Simulation summary

## Al₃GaP₂N₂ (I4/mmm, tetragonal)
GAM results
remark: doubtful: the cell and its end members may not have kept one structure
alloy formation enthalpy from the P4/mmm parent compounds Ga₂PN and Al₂PN: 13.78 meV atom⁻¹